First-principles data

Crystal  Space group  Method  Formation energy [eV per atom]
Ir2NiO6  P42/mnm  r2SCAN  -1.0